First-principles data

Formula	Symmetry	Method	Remark	Top optical phonon [cm-1]
NbRu2CN2	Pm, #6	MACE-MPA-0 (machine-learned potential)	without LO-TO splitting	523